Calculated properties

Within r2SCAN, rocksalt magnesium sulfide [Fm-3m] is found to have an ion-clamped dielectric constant (r²SCAN) of 4.90. When it is measured, the electronic permittivity is 5.1 (rock salt).
Ga2Ge2O7 [P2_1/c] was studied in r2SCAN, where its ion-clamped dielectric constant (r²SCAN) equals 3.37.
Within r2SCAN, Ba2CaMgAl2F14 [C2/c] is found to have an ion-clamped dielectric constant (r²SCAN) of 2.19.
Within r2SCAN, SrInF5 [C2/c] is found to have an ion-clamped dielectric constant (r²SCAN) of 2.46.
Within r2SCAN, Sr2LuNbO6 [P21/c] is found to have an ion-clamped dielectric constant (r²SCAN) of 4.32.
CdGeN2 [Pna21] was studied in r2SCAN, where its ion-clamped dielectric constant (r²SCAN) equals 6.05.
MgAl2SnN4 [I-42m] was studied in r2SCAN, where its ion-clamped dielectric constant (r²SCAN) equals 4.90.
Ca4N2S [Cmcm] was studied in r2SCAN, where its ion-clamped dielectric constant (r²SCAN) equals 5.63.
Sr3Si4P6 [P2_1/m] was studied in r2SCAN, where its ion-clamped dielectric constant (r²SCAN) equals 8.46.
zincblende Ge0.5Si0.5 was studied in r2SCAN, where its ion-clamped dielectric constant (r²SCAN) equals 12.87.
Within r2SCAN, MgGa2SnN4 [I-42m] is found to have an ion-clamped dielectric constant (r²SCAN) of 5.74.
Within r2SCAN, Ba3Ti2O7 [Fmm2] is found to have an ion-clamped dielectric constant (r²SCAN) of 4.86.
AlGeO3 [P-31m] was studied in r2SCAN, where its ion-clamped dielectric constant (r²SCAN) equals 3.30.
Li3PaS4 [P2/c] was studied in r2SCAN, where its ion-clamped dielectric constant (r²SCAN) equals 5.79.
Within r2SCAN, Ag2MgSiSe4 [I-4] is found to have an ion-clamped dielectric constant (r²SCAN) of 6.18.
Within r2SCAN, MgSiAsP [I2_12_12_1] is found to have an ion-clamped dielectric constant (r²SCAN) of 8.19.
Rb2SnO2 [P-1] was studied in r2SCAN, where its ion-clamped dielectric constant (r²SCAN) equals 3.47.
Cd5OS4 [I-4m2] was studied in r2SCAN, where its ion-clamped dielectric constant (r²SCAN) equals 5.70.
Within r2SCAN, Li5TaO5 [C2/m] is found to have an ion-clamped dielectric constant (r²SCAN) of 3.39.
KCdGeAs2 [P-1] was studied in r2SCAN, where its ion-clamped dielectric constant (r²SCAN) equals 9.01.
Rb2Sn2O3 [R-3m] was studied in r2SCAN, where its ion-clamped dielectric constant (r²SCAN) equals 4.54.
Within r2SCAN, wolframite-type magnesium tungstate is found to have an ion-clamped dielectric constant (r²SCAN) of 4.10.
BaTe2O6 [Cmcm] was studied in r2SCAN, where its ion-clamped dielectric constant (r²SCAN) equals 4.16.